Calculated properties

crystal	symmetry	method	mean atomic volume [Å³ per atom]
tetragonal CoPd9Zn2	P4/mmm, no. 123	r2SCAN	14.4
monoclinic Ba4Au3	C2/m, no. 12	r2SCAN	42.4
tetragonal Mg30ZnNbO32	P4/mmm, no. 123	r2SCAN	9.4
Sn4As3S	Amm2	r2SCAN	24.1
C12H8ClN3OS	P-1	r2SCAN+rVV10	11.4
rhombohedral Eu3Lu2Sb3O14	R-3m, no. 166	r2SCAN	13.4
Ba2Au3In4Ga	P-4m2	r2SCAN	26.4
Ta2Fe	I4/mmm	r2SCAN	15.8
orthorhombic Ni2RhPd	Pmmm, no. 47	r2SCAN	12.7
monoclinic Ba4Au5Ge3	Cm, no. 8	r2SCAN	27.4
RbIrOsO6	Imma	r2SCAN	14.3
triclinic Mo2(PO4)3	P-1, no. 2	r2SCAN+U	13.8